DFT results

* NbTi5C6(010) surface (space group C2/m), 4.6 Å film: r2SCAN mean distance to the closest neighbouring atom 2.131 Å, film thickness (nucleus to nucleus) 3.086 Å, minimum atomic pair distance r_min 2.090 Å
* Ge3Si11C2 (space group P1), P incorporated on the C sublattice (P_C) (next to 4 Si), 1 in 4: LDA (remark: doubtful: it includes the strain energy of another functional's geometry) substitutional energy -1.52 eV
* Ti2MnTe6 (space group P-3m1), neutral Mn-on-Ti antisite defect (Mn_Ti), 36-atom cell, from the pure elements: PET-OMat-S (machine-learned potential) (remark: doubtful: it includes the strain energy of another functional's geometry) defect formation energy 1.69 eV
* BaSr2V3O9 (space group P-3m1): PBEsol density of states N(E) averaged over approximately EF ± 0.4 eV 0.344 states/eV per atom
* N2H3I3 (space group P21/m), neutral I-site vacancy (V_I) (site 2 of 3), 32-atom cell: HSE06+D3 theoretical largest Eg near the Fermi energy 1.357 eV, theoretical gap between the highest occupied and lowest unoccupied levels 1.357 eV, total spin moment per cell 1 μ_B, largest atomic spin magnetic moment 0.522 μ_B
* RbKAgP (space group P21/m), neutral Ag vacancy, 32-atom cell, from the pure elements: HSE06 (remark: doubtful: it includes the strain energy of another functional's geometry) defect formation energy 1.82 eV
* IrAsTe (space group P213), neutral As-site vacancy (V_As), 48-atom cell, from the pure elements: MACE-MPA-0 (machine-learned potential) defect formation energy 3.38 eV
* SrZnGa(100) surface (space group Imm2), 9.2 Å film: BEEF-vdW (remark: doubtful: it includes the strain energy of another functional's geometry) γ_surf 0.77 J/m^2
* MgCd4S3Se2 (space group P1), neutral Se-site vacancy (V_Se) (site 2 of 2), 30-atom cell: PBEsol average outward movement of the atoms coordinating the defect site -0.511 Å, displacement d_max of the most displaced host atom 0.704 Å
* Ta4Pt (space group I4/m), neutral Ta-on-Pt antisite defect (Ta_Pt), 25-atom cell, Ta-rich: BEEF-vdW (remark: doubtful: it includes the strain energy of another functional's geometry) defect formation energy -0.06 eV
* Cu2ZnBr4 (space group P-42m), Pb incorporated on the Cu sublattice (Pb_Cu), 1 in 8: r2SCAN total spin moment per cell 0.967 μ_B, largest atomic spin magnetic moment 0.246 μ_B
* LaAgCuGe2(100) surface (space group I-4m2), 8.5 Å film: PBEsol vacuum work function 3.71 eV